rhombohedral ordered Sn1.5Ge1.5N4 (R3)
functional: PET-OMat-S (machine-learned potential)
c44: 51.28 GPa

cinnabar cadmium(II) telluride (P3121), cell parameters taken from HgTe
functional: PET-MAD-S 1.6 (machine-learned potential)
remark: doubtful
c44: 16.39 GPa
isotropic Poisson ratio (VRH): 0.305
polycrystalline longitudinal elastic wave velocity vl: 2.999 km s⁻¹
polycrystalline transverse sound velocity: 1.587 km s⁻¹
θD from the mean sound velocity: 164.2 K
experiment: unstrained CdTe (F-43m): Poisson's ratio = 0.4, longitudinal speed of sound = 3.08 km/s; unstrained CdTe (cubic, F-43m): Debye temperature = 160 K; unstrained CdTe (zincblende, F-43m): transverse speed of sound = 1.7 km/s (300 K)

CsCl-type ZrZn
functional: DFT (PBEsol)
c44: 76.53 GPa
isotropic Poisson ratio (VRH): 0.316
polycrystalline longitudinal elastic wave velocity vl: 5.038 km s⁻¹
polycrystalline transverse sound velocity: 2.615 km s⁻¹
θD from the mean sound velocity: 333.2 K

tetragonal ZrSnSe4 (I-4)
functional: SevenNet-0 (machine-learned potential)
c44: 2.60 GPa

trigonal Bi3Te2Se (P3m1)
functional: PET-OMat-S+D3(BJ) (machine-learned potential)
c44: 24.77 GPa

trigonal Al6N5P (P3m1)
functional: PET-OMat-S (machine-learned potential)
c44: 86.75 GPa
isotropic Poisson ratio (VRH): 0.254
empirical-model Hv: 13.64 GPa
polycrystalline longitudinal elastic wave velocity vl: 9.458 km s⁻¹
polycrystalline transverse sound velocity: 5.433 km s⁻¹
θD from the mean sound velocity: 787.2 K

MgHg4Se3Te2 (R3m)
functional: PET-OMat-S (machine-learned potential)
c44: 11.27 GPa
isotropic Poisson ratio (VRH): 0.340
polycrystalline longitudinal elastic wave velocity vl: 2.874 km s⁻¹
polycrystalline transverse sound velocity: 1.416 km s⁻¹
θD from the mean sound velocity: 148.4 K

Mg2Cu3O5 (I-4m2)
functional: MACE-MPA-0 (machine-learned potential)
c44: 43.48 GPa

trigonal Ni2PCl (P3m1)
functional: PET-OMat-S (machine-learned potential)
c44: 16.86 GPa
isotropic Poisson ratio (VRH): 0.384
polycrystalline longitudinal elastic wave velocity vl: 4.305 km s⁻¹
polycrystalline transverse sound velocity: 1.870 km s⁻¹
θD from the mean sound velocity: 250.2 K

trigonal InGa4AlSb6 (P3m1)
functional: PET-MAD-S 1.6 (machine-learned potential)
c44: 21.96 GPa

tetragonal TmAg2B2C (I4/mmm)
functional: SevenNet-l3i5 (machine-learned potential)
c44: 6.32 GPa
isotropic Poisson ratio (VRH): 0.432

trigonal BAlAsBi (P3m1)
functional: SevenNet-l3i5 (machine-learned potential)
c44: 20.98 GPa
isotropic Poisson ratio (VRH): 0.277
polycrystalline longitudinal elastic wave velocity vl: 3.852 km s⁻¹
polycrystalline transverse sound velocity: 2.139 km s⁻¹
θD from the mean sound velocity: 250.5 K